DFT (PBE) predicts that grattarolaite (Fe3PO7) [R3m] (+2.4% biaxial strain in the (0001) plane, other dimensions held) (remark: not the ground state; doubtful) has a conduction-band effective mass of 2.97 m_e.
DFT (PBEsol) predicts that Co3PtSi4 [R3, no. 146] (+1% uniaxial strain along [0001]) has an average DOS within approximately ±0.2 eV of the Fermi level of 0.442 states/eV per atom.